| Crystal | Symmetry | Case | Theory | Remark | Energy of formation [eV] |
|---|---|---|---|---|---|
| VRuCoSi$_{3}$ | R3m | neutral Ru$_\text{Co}$, 24-atom simulation cell, with respect to the elemental phases | MACE-MPA-0 (machine-learned potential) | - | 0.1 |
| ordered Zr$_{0.5}$Ti$_{1.5}$N | Amm2 | neutral V$_\text{Ti}$ (site 2 of 2), 24-atom simulation cell, with respect to the elemental phases | r2SCAN meta-GGA | - | 4.1 |
| YInZnS$_{3}$ | Cmcm | neutral Zn$_\text{In}$, 36-atom simulation cell, with respect to the elemental phases | PET-OMat-S (machine-learned potential) | doubtful: the cell's symmetry or starting geometry may have kept it from a lower structure | 1.4 |
| Mg2PdZn5 | I4/mmm | neutral Pd vacancy, 32-atom cell, from the pure elements | r2SCAN+SOC | doubtful: it includes the strain energy of another functional's geometry | 1.8 |
| Cu$_{5}$Si$_{2}$S$_{7}$ | C2 | neutral N$_\text{i}$, 28-atom simulation cell, with respect to the elemental phases | optB88-vdW | doubtful: it includes the strain energy of another functional's geometry | 2.0 |
| Hf$_{3}$S$_{2}$SeTe$_{3}$ | - | neutral V$_\text{S}$ in a sheet, 36-atom simulation cell, with respect to the elemental phases | HSE06 hybrid DFT | doubtful: it includes the strain energy of another functional's geometry | 4.3 |
| ordered Si$_{0.5}$Ge$_{0.4}$Sn$_{0.1}$ | C2 | neutral Sn$_\text{Si}$ (next to 1 Ge, 2 Si and 1 Sn), 40-atom simulation cell, with respect to the elemental phases | HSE06 hybrid DFT | doubtful: it includes the strain energy of another functional's geometry | 0.4 |
| Zn8S5Se2Te | P3m1 | neutral Te-on-Zn antisite (site 5 of 8), 48-atom cell, from the pure elements | PET-OMat-S (machine-learned potential) | - | 3.4 |
| Pd$_{3}$NiGe$_{4}$ | Pm | neutral Pd$_\text{Ni}$, 32-atom simulation cell, with respect to the elemental phases | DFT (PBEsol) | - | -0.3 |
| Hg$_{2}$Zn$_{5}$S$_{4}$Se$_{3}$ | Cm | neutral V$_\text{S}$ (site 2 of 4), 42-atom simulation cell, with respect to the elemental phases | HSE06 hybrid DFT | doubtful: it includes the strain energy of another functional's geometry | 3.9 |
| RuIn$_{2}$ | P4/mmm | neutral V$_\text{In}$, supercell size: 24 atoms, chemical potential limit: In-rich | HSE06 hybrid DFT | doubtful: it includes the strain energy of another functional's geometry | 2.5 |
| La$_{2}$Cu$_{3}$Al | P6$_{3}$/mmc | neutral La$_\text{Al}$, 36-atom simulation cell, with respect to the elemental phases | HSE06 hybrid DFT | doubtful: it includes the strain energy of another functional's geometry | 3.2 |